Calculated properties

At the HSE06 level, LaCo3O6 (lanthanum cobalt oxide) (space group #63) shows a calculated band gap of 4.12 eV.
According to r2SCAN, B4Cs4O16SiTi3 (space group #121) has a calculated band gap of 4.23 eV.
At the DD-RSH-CAM level, Be9N2O6 (space group #194) shows a calculated band gap of 7.66 eV.
At the r2SCAN level, F3Nb2O3 (space group #216) shows a calculated band gap of 0.00 eV.